When the (100) surface of SrCo2Sb2 (space group I4/mmm) (8.6 Å film) is calculated with r2SCAN meta-GGA, the density of states within about 0.2 eV of the Fermi level is 0.315 states/eV per atom, the spin polarisation near the Fermi level is 17.21 % and the largest spin moment on one atom is 1.690 μB.
When a (110) slab of RuB2 (ruthenium boride) (approximately 7 Å thick, with P on the outermost B sites) is calculated with HSE06 hybrid DFT, the density of states within about 0.2 eV of the Fermi level is 0.290 states/eV per atom.
When the (110) surface plane of Cr-Ir-Al compound CrIrAl2 (space group No. 225) (slab thickness = 8.5 Å) is calculated with HSE06 hybrid DFT, the density of states within about 0.2 eV of the Fermi level is 0.263 states/eV per atom, the spin polarisation near the Fermi level is -12.11 % and the largest spin moment on one atom is 3.662 μB.
We ran DFT-LDA on a (001) slab of Sr-Pd-Bi compound SrPd4Bi2 (ca. 11 Å thick, in the ordered crystal's own setting, outermost Bi sites occupied by As) and found that its density of states within about 0.2 eV of the Fermi level is 0.615 states/eV per atom.
When the (11-20) surface plane of YGaGe (yttrium gallium germanide) (space group No. 156) (slab thickness = 6.2 Å) is calculated with r2SCAN meta-GGA (remark: doubtful: the cell's symmetry or starting geometry may have kept it from a lower structure), the density of states within about 0.2 eV of the Fermi level is 0.542 states/eV per atom.
We ran r2SCAN meta-GGA on the (11-20) surface of LaHg2 (space group P6/mmm) (10.0 Å film) and found that its density of states within about 0.2 eV of the Fermi level is 0.882 states/eV per atom.
When the (110) surface of Sc4TiIr5 (space group P4/mmm) (8.7 Å film) is calculated with DFT-LDA, the density of states within about 0.2 eV of the Fermi level is 0.713 states/eV per atom.
When the Zr-Au-Al compound ZrAu2Al (space group No. 225) is calculated with optPBE-vdW (remark: doubtful), the density of states within about 0.2 eV of the Fermi level is 0.350 states/eV per atom.
We ran HSE06 hybrid DFT on the (100) surface plane of Y-Rh-Sn compound Y2RhSn (space group No. 11) (slab thickness = 5.8 Å) and found that its density of states within about 0.2 eV of the Fermi level is 0.608 states/eV per atom.
When the (11-20) surface of LaIrGe (space group P63/mmc) (8.5 Å film) is calculated with r²SCAN+SOC, the density of states within about 0.2 eV of the Fermi level is 0.574 states/eV per atom.
When the (11-20) surface plane of Sr-Hg-Pb compound SrHgPb (space group No. 186) (slab thickness = 10.0 Å) is calculated with DFT (PBEsol) (remark: doubtful), the density of states within about 0.2 eV of the Fermi level is 0.229 states/eV per atom.
We ran HSE06 hybrid DFT on the (010) surface plane of Mg-In compound MgIn2 (space group No. 8) (slab thickness = 5.0 Å) (remark: doubtful) and found that its density of states within about 0.2 eV of the Fermi level is 0.287 states/eV per atom.